With HSE06 with spin–orbit coupling, we obtain for the AlGaN (Al fraction 0.875)–AlN heterointerface, strained to AlN (10−10) a conduction band offset (AlN relative to Al0.875Ga0.125N) of 0.234 eV, a theoretical Eg(Al0.875Ga0.125N) of 5.30 eV and a theoretical Eg(AlN) of 5.64 eV.
With a dielectric-dependent hybrid with spin–orbit coupling, we obtain for the PbSnO3–CaSnO3 heterointerface, strained to KTaO3 (001) (remark: this method failed a lab check: barrier for electrons) a conduction band offset (CaSnO3 relative to PbSnO3) of 0.476 eV.
With HSE06 with spin–orbit coupling, we obtain for the Al0.5Ga0.5As0.25Sb0.75–InP heterointerface, strained to InP (001) a conduction band offset (InP relative to Al0.5Ga0.5As0.25Sb0.75) of -0.664 eV, a valence band offset (Al0.5Ga0.5As0.25Sb0.75 relative to InP) of 0.863 eV, a theoretical Eg(Al0.5Ga0.5As0.25Sb0.75) of 1.19 eV and a theoretical Eg(InP) of 1.38 eV.
Calculations on the In0.125Al0.75Ga0.125N–AlN heterointerface, strained to Al0.25Ga0.75N (0001) with HSE06 with spin–orbit coupling yield a conduction band offset (AlN relative to In0.125Al0.75Ga0.125N) of 0.913 eV, a theoretical Eg(In0.125Al0.75Ga0.125N) of 4.11 eV and a theoretical Eg(AlN) of 5.22 eV.